Calculations on Sc3GeN (Pm-3m) with r2SCAN yield a V/N of 16.4 Å³ per atom.
With r2SCAN, we obtain for Cu4NiGa3Te8 (P-4) an enthalpy of formation of -0.27 eV per atom.
With r2SCAN, we obtain for CeSbSe (P4/nmm, tetragonal) a ρ of 6.94 g cm⁻³, an E_coh of 4.64 eV per atom and a DOS at EF of 0.699 per eV per atom.
Calculations on Ag3TaS4 (P-43m, cubic) with r2SCAN yield a shear modulus of elasticity of 11 GPa and an E of 28 GPa.
With HSE06, we obtain for calcium dihydride (P42/mnm, tetragonal) a theoretical bandgap energy of 4.08 eV.
Calculations on InAlO3 (P63/mmc, hexagonal) with r2SCANh yield a V/N of 10.8 Å³ per atom.
Calculations on Sc3TeS (P21/m) with r2SCAN yield a ρ of 4.61 g cm⁻³, a ΔE vs. competing phases of 95 meV atom⁻¹, an E_coh of 4.76 eV per atom and a DOS at EF of 0.66 per eV per atom.
With r2SCAN+rVV10, we obtain for PrCuS2 (P21/c) a ρ of 5.57 g cm⁻³ and a ΔE vs. competing phases of -34 meV atom⁻¹.
With r2SCAN, we obtain for strontium dioxide (I4/mmm, tetragonal) a ρ of 4.76 g cm⁻³, a ΔE vs. competing phases of 9 meV atom⁻¹ and an E_coh of 4.58 eV per atom. Experiment gives it a density of 4.78 g/cm³.
With r2SCAN+U, we obtain for Ca4Ni11FeO16 (P-1, triclinic) a net spin moment of 0.19 μB per atom.
With r2SCAN, we obtain for TaAu2 (Cmcm, orthorhombic) a V/N of 17.2 Å³ per atom.
With r2SCAN, we obtain for Cu2Th3S7 (P21/c, monoclinic) a net spin moment of 0.00 μB per atom.